According to r2SCAN+rVV10, the etch step (*Si)(*SiH)2SiI + HI(g) → (*Si)(*SiH)SiI2 + *SiH2 (HI breaking the Si-Si chain bond) on slab of Si(110) whose top-layer atoms are each capped with one H (lateral cell size: 1.25 nm²) (remark: its k-points omit Γ, so the gap may be too wide) has a calculated thin-slab energy gap before the reaction step, taking surface states into account of 2.07 eV and a calculated thin-slab band gap including surface states with the products adsorbed of 1.59 eV.